Computed values

crystal, space group, system, theory, electron work function [eV]
Sc₄Rh₃Ir(114) surface, "I4/mmm, tetragonal", -, DFT (r2SCAN), 4.05
TiTa₂Re₂(001) surface, "I4/mmm, tetragonal", -, DFT (PBEsol), 4.24
LuGa₂Al(110) surface, "Cmcm, orthorhombic", -, DFT (r2SCAN), 3.47
CoAsTe(001) surface, "Pbca, orthorhombic", non-spin-polarized, r2SCAN+rVV10, 4.79
WMo₂Tc(221) surface, "Fm3̄m, cubic", -, DFT (r2SCAN), 4.19
Ti3Nb2C3N2, R-3m, (10-17) surface, DFT (r2SCAN), 3.14
EuBe₈As₂P₄(107) surface, "Immm, orthorhombic", -, r2SCAN+rVV10, 3.80
Ta₃AsSe₂(101̄0) surface, "P6̄2m, hexagonal", -, DFT (PBEsol), 3.84
MgV2B6, P6/mmm, (0001) surface, DFT (r2SCAN), 3.84
TlNi₄O₈(121) surface, "I4/m, tetragonal", -, DFT (r2SCAN), 5.44
perovskite CaNiH₃(211) surface, -, non-spin-polarized, DFT (r2SCAN), 3.05
Sc3AsSe2, R-3m, (01-12) surface, DFT (r2SCAN), 3.65
La₂Mg(001) surface, "I4/mmm, tetragonal", -, DFT (r2SCAN), 2.63
Ti₄NbC₃N₂(001) surface, "Immm, orthorhombic", -, DFT (r2SCAN), 3.32
NaSc₃S₄(011̄5) surface, "R3̄m, rhombohedral", -, r2SCAN+rVV10, 2.91
AgCd₃(0001) surface, "P6₃/mmc, hexagonal", -, DFT (r2SCAN), 4.29
V₂Mo₃H(118) surface, "I4̄m2, tetragonal", -, DFT (r2SCAN), 3.89
TiNbRu₄Ga₂(312) surface, "P4/mmm, tetragonal", -, DFT (PBEsol), 4.25
Hf3CN, R-3, (0001) surface, DFT (r2SCAN), 4.24
Hf₅Ge₃C(213̄0) surface, "P6₃/mcm, hexagonal", -, DFT (r2SCAN), 4.45
TiTaRe₂(101̄0) surface, "R3̄m, rhombohedral", -, DFT (PBEsol), 4.17
Mn3CoPd2, P-3m1, (10-13) surface, DFT (r2SCAN), 4.16
CdAlGe3Si3AsS, R3m, (11-20) surface, DFT (r2SCAN), 4.80
Ta₂W₃Si₁₀(111̄) surface, "C2/m, monoclinic", -, DFT (r2SCAN), 5.04